Compound; Symmetry; System; Theory; Remark; Result
GaIn3N5Sc; R3m; biaxially strained by -0.75% in the (0001) plane; PBEsol; without LO-TO splitting; highest zone-center phonon 677 cm-1
ClCs2F3Pd; Amm2; -; HSE06; -; "lattice constant a 4.145 Å; lattice constant b 10.40 Å; lattice constant c 8.892 Å; density 4.027 g/cm³; mean distance to the nearest neighbour 2.336 Å"
Cd6SSeTe4; Cm; -; Stillinger-Weber (force field); -; "transverse speed of sound in a polycrystal 2.035 km/s; elastic Debye temperature 214.6 K"
Ga3As2Sb; Cm; -; r2SCAN; -; volume 24.7 Å³/atom
I4MnRb2; I4/mmm; biaxially strained by -0.75% in the (001) plane; HSE06; -; "lattice constant a 5.796 Å; lattice constant c 18.28 Å; density 3.967 g/cm³; mean distance to the nearest neighbour 3.127 Å; shortest distance from Rb to its first shell of neighbours 3.696 Å; longest distance from Rb to its first shell of neighbours 4.114 Å"
MAX-phase niobium gallium carbide; -; (0001) plane strained biaxially by +1.5%, remaining dimensions unchanged; MACE-MPA-0 (machine-learned potential); -; lowest optical phonon at the zone centre (negative if imaginary) 78.52 cm⁻¹
GaAl2InAs2PSb; Pm; -; PBEsol; -; formation energy -0.25 eV/atom
TiZn3Zr4; P4/mmm; -; PBEsol; -; resistivity at 300 K 71.3 μΩ cm
S3SeSr4; Pm-3m; -; ωB97X; -; theoretical band gap 7.92 eV
B2GaInN4; I-42m; -; PBEsol; -; electron effective mass 0.28 m_e
RuO2; P42/mnm; +1.12% shear strain between [100] and [001]; LDA; -; "density of states within about 0.2 eV of the Fermi level 0.585 states/eV per atom; energy relative to the unstrained cell 0.464 meV/atom; shear stress 1.311 GPa"
AsIn7N2P4; R3m; -; GFN1-xTB (tight binding); -; volume 24.0 Å³/atom
Cl2SSr2; R-3m; -; HSE06+D3; -; theoretical smallest direct gap 5.262 eV
Ba3SSe2; P-3m1; -; GW (G₀W₀@HSE06); -; theoretical band gap 3.68 eV
Al3Ga3InSb7; R3m; -; PBEsol; doubtful; "mean lattice thermal conductivity at 300 K 11.97 W/(m K); lattice thermal conductivity across the c axis at 300 K 13.64 W/(m K); mean lattice thermal conductivity at 300 K with a single isotope of each element 12.13 W/(m K)"
barium indium tantalate; Fm-3m; -; r2SCAN; -; formation energy -2.98 eV/atom
Ga4Se3Te3; Cm; -; HSE06+D3; -; mean distance from the Ga site to its 6 nearest neighbours 2.785 Å
NiV5; P2/m; -; LDA; -; formation energy -0.07 eV/atom
Cr2Mn; Cmcm; +1.6% biaxial strain in the (010) plane, other dimensions held; PBEsol; without LO-TO splitting; highest zone-center phonon 316 cm-1
BeCd4Se6Zn; Cm; in the BeZnCd4S6 lattice; HSE12s+SOC; -; theoretical smallest direct gap 2.451 eV
anti-Ruddlesden–Popper Bi2Ca4O; -; -; HSEsol; -; theoretical smallest direct gap 1.697 eV
CdO2Zn; P-4m2; -; PET-OMAD-S (machine-learned potential); -; "shear modulus (Hill average) 26.31 GPa; Young's modulus (Hill average) 73.61 GPa; elastic constant C11 168.3 GPa; elastic constant C12 78.90 GPa; elastic constant C13 113.7 GPa; elastic constant C33 147.8 GPa"
PbSWO6; P3; on the lattice of BaSWO6; SevenNet-0 (machine-learned potential); doubtful: it relaxed to a cell whose proportions differ from the given one's by over 8%; lowest optical phonon at the zone centre (negative if imaginary) 50.64 cm⁻¹
HfSi2GeO8; Cmmm; -; HSE03; -; theoretical smallest direct gap 4.818 eV
TiNbGaAl; Pmmm; -1% biaxial strain in the (100) plane; vdW-DF3-opt2; -; theoretical band gap 0.00 eV
BiIn2P; I-42d; -; HSE06; doubtful: it includes the strain energy of another functional's geometry; formation energy -0.16 eV/atom
Al6AsP3Sb2; P3m1; -; WC; doubtful: the gap is so narrow that the bands may be crossed or inverted; theoretical band gap 0.11 eV
zinc-blende beryllium selenide; -; biaxially strained by -1.2% in the (111) plane; SevenNet-l3i5 (machine-learned potential); -; "energy relative to the unstrained cell 2.727 meV/atom; mean in-plane stress, positive in tension -2.116 GPa"
BaO4Pb2Sr; P4/mmm; -; SevenNet-l3i5 (machine-learned potential); -; elastic Debye temperature 274.7 K
Rb2Se4TaTl; I-42m; -; r2SCAN+D3(BJ)-ATM; -; theoretical band gap 2.48 eV
chalcopyrite BCuSe2; -; (100) plane strained biaxially by -4.5%, remaining dimensions unchanged; r2SCAN; without LO-TO splitting; highest zone-center phonon 649 cm-1
As2BeCs4; R-3m; in the Cs4BeP2 lattice; BEEF-vdW; without LO-TO splitting; highest zone-center phonon 767 cm-1